Computed values

crystal & system & theory & remark & shift of the onset of the O K-edge absorption (relative to the same atom without the defect) [eV] & shift of the centroid of the O K-edge absorption (relative to the same atom without the defect) [eV] \\
\hline
amorphous InGaZnO$_4$ quenched at 270 K/ps & O atom (neighbours Ga at 1.86 Å (which has 4 O), Zn at 1.96 Å (5 O), In at 2.22 Å (6 O), In at 2.30 Å (5 O); 1.55 Å from the defect) at an O vacancy (charge +2; the missing O was bonded to 3 In and 1 Zn; nearest metals In at 1.8 Å, Zn at 2.2 Å, In at 2.4 Å, In at 2.6 Å and Zn at 3.3 Å) & r2SCAN with half a core hole & such values missed their lab check; a learned potential made the glass; includes a lasting rearrangement of the glass & 0.32 & 0.10 \\